{"formula": "trigonal Ge₃S₂Se₄", "sg": "P-3m1", "xc": "hybrid DFT (HSE06)", "remark": "doubtful", "theoretical VBM–CBM gap [eV]": 0.35}
{"formula": "tetragonal CHf₄N", "sg": "I-4m2", "xc": "DFT-PBEsol", "bulk elastic modulus [GPa]": 180}
{"formula": "Ga2Al2BSb5", "sg": "R3m", "xc": "PET-OMat-S (machine-learned potential)", "formation enthalpy [eV/atom]": 0.07}
{"formula": "rhombohedral AuFeO₆Sr₂", "sg": "R-3", "xc": "DFT (r2SCAN)", "remark": "not the ground state", "magnetic moment per atom [μB/atom]": 0.50}
{"formula": "orthorhombic C₂MoW", "sg": "Amm2", "xc": "hybrid DFT (HSE06)", "N(E) within ~0.2 eV of EF [states/eV per atom]": 0.130}
{"formula": "monoclinic Cd₃SSe₃TeZn₂", "sg": "Cm", "case": "uniaxial strain ε = -1% along [010]", "xc": "hybrid DFT (HSE06)", "theoretical VBM–CBM gap [eV]": 1.24}
{"formula": "trigonal Au₄BaSr₇", "sg": "P3m1", "xc": "DFT-PBEsol", "formation enthalpy [eV/atom]": -0.47}
{"formula": "rhombohedral Au₂BaNi", "sg": "R-3m", "xc": "DFT-PBEsol", "bulk elastic modulus [GPa]": 64}
{"formula": "cubic H₆KRuY", "sg": "F-43m", "xc": "hybrid DFT (HSE06)", "softest optical mode frequency at q = 0 (negative if unstable) [cm-1]": 113.4}
{"formula": "hexagonal Al₆Hf₂Zr", "sg": "P6/mmm", "xc": "PBEsol+SOC", "remark": "doubtful: it includes the strain energy of another functional's geometry", "formation enthalpy [eV/atom]": -0.38}
{"formula": "cubic IrMgTi₂", "sg": "Fm-3m", "xc": "r2SCAN+SOC", "N(E) within ~0.2 eV of EF [states/eV per atom]": 0.898, "avg. Fermi velocity vF [10⁵ m/s]": 2.218}
{"formula": "orthorhombic F₃H₂P", "sg": "Cmcm", "case": "at 1 GPa", "xc": "HSE06+D3", "theoretical direct gap Eg,dir [eV]": 8.492}
{"formula": "rhombohedral AlGa₂La₄", "sg": "R-3m", "xc": "SevenNet-0 (machine-learned potential)", "Hill shear modulus [GPa]": 7.27, "polycrystalline Young's modulus (Hill) [GPa]": 20.46, "C11 [GPa]": 50.20, "C12 [GPa]": 37.87, "C13 [GPa]": 25.33, "C33 [GPa]": 54.89}
{"formula": "orthorhombic Cs₂PdSe₂", "sg": "Immm", "xc": "DFT-PBEsol", "average volume per atom [Å^3/atom]": 31.3}
{"formula": "triclinic AuInNiPd", "sg": "P-1", "xc": "DFT-PBEsol", "theoretical VBM–CBM gap [eV]": 0.00}
{"formula": "VO2", "sg": "Fm-3m", "xc": "DFT (LDA)", "magnetic moment per atom [μB/atom]": 0.33}
{"formula": "tetragonal BiNbTiV", "sg": "I4/mmm", "xc": "OFR2", "N(E) within ~0.4 eV of EF [states/eV per atom]": 0.801, "E_mix (ref. Ti₂VBi and Nb₂VBi, both P4/mmm) [meV atom⁻¹]": -3.636}
{"formula": "monoclinic Cd₃STe₄Zn₂", "sg": "Cm", "xc": "Stillinger-Weber (force field)", "remark": "without LO-TO splitting", "highest phonon wavenumber at q = 0 (without LO–TO splitting) [cm-1]": 399}
{"formula": "tetragonal Si₅Sn", "sg": "I-4m2", "case": "uniaxial strain ε = +3.6% along [110]", "xc": "DFT (r2SCAN)", "energy difference ΔE with respect to the unstrained lattice [meV atom⁻¹]": 10.22, "σ (uniaxial, tension positive) [GPa]": 4.186}
{"formula": "cubic Cu₂MgSc", "sg": "Fm-3m", "case": "under biaxial strain of -1% in the (111) plane", "xc": "SevenNet-l3i5 (machine-learned potential)", "average volume per atom [Å^3/atom]": 15.9}
{"formula": "Mg3BN3", "sg": "P63/m", "xc": "DFT (LDA)", "mh* (harmonic average over directions) [m0]": 1.943, "Hill shear modulus [GPa]": 97.72, "polycrystalline Young's modulus (Hill) [GPa]": 240.2, "relative total energy (P63/mmc phase taken as zero) [meV atom⁻¹]": -45.58, "Poisson's ratio (Hill)": 0.229}
{"formula": "W2O2Cl3F3", "sg": "Pm", "xc": "hybrid DFT (HSE06)", "remark": "doubtful: it includes the strain energy of another functional's geometry", "formation enthalpy [eV/atom]": -1.82}
{"formula": "rhombohedral CeNaSe₂", "sg": "R-3m", "xc": "MVS", "maximum site-projected spin moment [μ_B]": 1.106}
{"formula": "Pt6In2N", "sg": "Fm-3m", "xc": "SOGGA", "N(E) within ~0.2 eV of EF [states/eV per atom]": 0.648}